{"formula": "an extra Cu atom in amorphous Ta2O5", "case": "Fermi level at mid-gap", "xc": "r²SCAN", "remark": "not checked against measurements; a learned potential made the glass", "stable charge state q [e]": 2}
{"formula": "reaction cyclo[CCHCHCHCHCH]* → CHCHCHCHCHC* on Ru/Si-terminated CsCl-type RuSi(110)", "xc": "r2SCAN+rVV10//rev-vdW-DF2", "remark": "not checked against measurements", "surface reaction energy ΔE, each adsorbate in its own cell [eV]": 0.95}